First-principles data

[HSE06 on r²SCAN geometries] amorphous ternary oxide containing gallium and zinc in a mole ratio of 1 to 1, O atom (bonded to 1 Ga and 3 Zn; 3.39 Å from the defect) at interstitial H (charge -1; as H on metal; nearest metals Zn at 1.6 Å, Ga at 2.6 Å, Zn at 2.6 Å, Zn at 3.0 Å and Ga at 3.1 Å) (remark: such values missed their lab check; a learned potential made the glass; usually not the lowest form at this charge; the sign means little, as η is near 1): quadrupole coupling C_Q of ¹⁷O = 2.44 MHz
[optB88-vdW//r²SCAN+rVV10] clean Ru(0001), reaction HfCl4 → HfCl3* + Cl* at a full inhibitor layer of benzaldehyde (bound by benzaldehyde → C7H5O* + ½ H2; 2.5 per nm²), less one molecule per cell,, lateral cell area: 1.57 nm² (remark: not checked against measurements; an unconfirmed saddle; the inhibitors move aside, over an unknown barrier): transition-state energy (relative to the separated reactants) = -0.75 eV, activation barrier (from the adsorbed state) = 0.71 eV, shift of the transition-state energy by the inhibitor (inhibited less uninhibited surface, each at its best site) = 1.50 eV
[DFT-HSE06] AlN, C_i, lowest-energy structure taken separately for each charge (remark: not checked against measurements): transition level above the valence band top at a hydrostatic volume change of -1.5% (+2/+1) = 2.122 eV, transition level above the valence band top at a hydrostatic volume change of +1.5% (+2/+1) = 2.100 eV, transition level above the valence band top at -2% biaxial strain in the (001) plane (+2/+1) = 2.385 eV, transition level above the valence band top at +2% biaxial strain in the (001) plane (+2/+1) = 1.792 eV, transition level above the valence band top at -1% strain under uniaxial stress along [100] in the most favourable orientation (+2/+1) = 2.140 eV, transition level above the valence band top at +1% strain under uniaxial stress along [100] in the most favourable orientation (+2/+1) = 2.036 eV
[DFT-r2SCAN] self-trapped holes (a peroxide at charge +2) in amorphous In-Ga-Zn oxide (In:Ga:Zn = 10:1:1), on atoms within a few Å of an O site at the top of the valence band, originally bonded to In at 2.04 Å, In at 2.06 Å, In at 2.11 Å (remark: a learned potential made the glass; not checked against measurements, and a related check on crystals missed; one site in one model): transition level below conduction band (+2/0) = 0.90 eV, transition level above valence band (+2/0) = 0.14 eV
[ωB97X-D3(BJ)] gaseous CF3CF2CH3⁻, doublet, much stretched, anion of: 1,1,1,2,2-pentafluoropropane (remark: the ion is at best metastable): least positive Hirshfeld charge on one F atom = -0.59 e, most positive Hirshfeld charge on one F atom = -0.10 e, lowest Hirshfeld spin population on one F atom = 0.01, highest Hirshfeld spin population on one F atom = 0.20
[DFT-HSE06] InP, Si_In, lowest-energy structure taken separately for each charge: change in formation energy at a hydrostatic volume change of -1.5% (charge +1, Fermi level at the valence band top) = -104 meV, change in formation energy at a hydrostatic volume change of +1.5% (charge +1, Fermi level at the valence band top) = 100 meV, change in formation energy at -2% biaxial strain in the (001) plane (charge +1, Fermi level at the valence band top) = -54 meV, change in formation energy at +2% biaxial strain in the (001) plane (charge +1, Fermi level at the valence band top) = 252 meV, change in formation energy at -1% strain under uniaxial stress along [110] (charge +1, Fermi level at the valence band top) = 20 meV, change in formation energy at +1% strain under uniaxial stress along [110] (charge +1, Fermi level at the valence band top) = 63 meV
[DFT-r2SCAN] ZrO2 in the monoclinic P21/c phase, polar-phase (001) in-plane lattice, ε∥ = -2%, this phase in its lowest-energy epitaxial orientation (remark: not checked against measurements): energy relative to the polar Pca21 film = -41.6 meV per formula unit
[DFT-PBEsol] Be-doped rock-salt MgO (2 Be replacing Mg in 16 formula units), one quasi-random cell, (001) film clamped to the lattice of NbN, space group P1, pseudocubic axes a ≤ b (remark: not checked against measurements): lattice constant a = 4.376 Å, lattice constant b = 4.391 Å, lattice constant c = 4.068 Å, volume per formula unit = 19.54 Å³, largest deviation of a cell angle from 90° = 0.6 degrees
[transition-state theory on r²SCAN+rVV10] a-SiO2 (4.1 OH/nm²), reaction O-[C5H13O2Si]* + Hf(MeCp)2Me(OMe) → O-Hf(MeCp)2(OMe)* + [C5H13O2Si]Me (Hf(MeCp)2Me(OMe) = methoxo(methyl)bis(methylcyclopentadienyl)hafnium) at a full inhibitor layer of trimethoxy(propyl)silane (bound by Si(nPr)(OMe)3 + H* → SiC5H13O2* + CH4O; 2.8 per nm²), less one molecule per cell,, cell footprint 1.45 nm², gas pressure set to 10 Pa (remark: not checked against measurements; a spectator ligand has slipped on or left its metal; an unconfirmed saddle; one patch of a glass that a learned potential made; the separated products may be too high; the slab has a lower form; with estimated vibrations): log10 of the net rate per site in s⁻¹, ignoring competing reactions (150 °C) = -22.2, log10 of the net rate per site in s⁻¹, ignoring competing reactions (250 °C) = -18.6, log10 of the net rate per site in s⁻¹, ignoring competing reactions (350 °C) = -16.0
[harmonic transition-state theory on RPBE//rev-vdW-DF2] the reaction SiH3SiH2SiH2* → SiH2SiH2* + SiH3* on Si-terminated NbSi2(10-12): log10 of the forward rate constant in s⁻¹ (200 °C) = 10.2, log10 of the forward rate constant in s⁻¹ (300 °C) = 10.6, log10 of the forward rate constant in s⁻¹ (400 °C) = 10.9
[DFT-r2SCAN] bixbyite In2O3 (No. 206), F_O–N_O complex, lowest-energy structure taken separately for each charge (remark: the supercell may bias an open shell's anisotropy; not checked against measurements): lowest principal value of the elastic dipole (positive if it expands the crystal) (charge +1, Fermi level at the valence band top) = 3.4 eV, middle principal value of the elastic dipole (positive if it expands the crystal) (charge +1, Fermi level at the valence band top) = 3.9 eV, highest principal value of the elastic dipole (positive if it expands the crystal) (charge +1, Fermi level at the valence band top) = 7.3 eV
[ωB97M-V//ωB97X-D3(BJ)] gas-phase conversion of SiHCl3 to SiH3SiHCl2 via silylation by SiH4 with release of HCl: Eckart tunneling factor at the highest transition state (100 °C) = 1.9, Eckart tunneling factor at the highest transition state (200 °C) = 1.5, Eckart tunneling factor at the highest transition state (300 °C) = 1.3, Eckart tunneling factor at the highest transition state (400 °C) = 1.2
[r²SCAN+rVV10] Zn and Ta co-doped wurtzite GaN (8.33% and 4.17% of cation sites, respectively), σ = 0, single SQS configuration, Ga42Zn4Ta2N48: mean Bader charge of Ga = 1.67 e, mean Bader charge of Zn = 1.12 e, mean Bader charge of Ta = 2.50 e, mean Bader charge of N = -1.66 e
[DFT-r2SCAN] NaCl (211) (No. 225), 16.0 Å slab cut with a step profile, in-plane cell lengths 7.92 and 9.69 Å, Na lying 1.90 Å inward of the outermost atom: Bader charge = 0.88 e, shortest Na-Cl distance = 2.648 Å
[r²SCAN-D4/SMD//B3LYP-D4 with no outer waters] the aqueous conversion of [MoO3(C2H3O2)]⁻ (tetrahedral, singlet, ligand bound by 1 carboxyl O) to [MoO3(C2H3O2)(H2O)]⁻ (octahedral, singlet, ligand bound by 2 carboxyl O), balanced by liquid water; ligand, in any protonation state: acetate (remark: not checked against measurements): standard Gibbs energy change at 25 °C = 2.9 kJ/mol
[DFT-r2SCAN] Ga2O3 in the amorphous phase, Ga atom (neighbours O at 1.82, 1.83 and 1.83 Å; nearest metal Ga at 2.61 Å; 4.83 Å from the defect) with the most spin in its sphere at an O vacancy holding one H (charge 0; as H on metal; the missing O was bonded to 3 Ga; nearest metals Ga at 1.7 Å, Ga at 1.8 Å, Ga at 2.4 Å, Ga at 3.0 Å and Ga at 3.2 Å) (remark: a learned potential made the glass; this form is never the stable one in HSE06): net s spin on the atom (in its PAW sphere) = 0.058 electrons, net p spin on the atom (in its PAW sphere) = 0.091 electrons, net d spin on the atom (in its PAW sphere) = 0.014 electrons